Simulation summary

Formula; Symmetry; Method; ΔH_f [eV per atom]
K2HgSiS2Se2; C2; r²SCAN; -0.94
triclinic BaAg2HfSeS3; P1, #1; AM05; -1.05